When Mo(PF3)* → Mo* + PF3* (β-Mo2N(001), Mo/N-terminated) is calculated with RPBE//rev-vdW-DF2 (remark: this method puts whole depositions too far uphill), the reaction energy relative to isolated adsorbed species, without coadsorbate interactions is 0.28 eV.